DFT results

We ran r²SCAN+U on copper iron vanadium oxide (CuFe2V3O12) in P-1 and found that its bulk modulus is 102 GPa. We ran r²SCAN on magnesium cobalt boride (Mg2Co5B4) in Pbam and found that its bulk modulus is 209 GPa. When lanthanum nickel phosphide (La2Ni3P4) in P-4m2 is calculated with r²SCAN, the bulk modulus is 125 GPa. When titanium germanide (Ti2Ge3) in Cmce is calculated with r²SCAN, the bulk modulus is 117 GPa.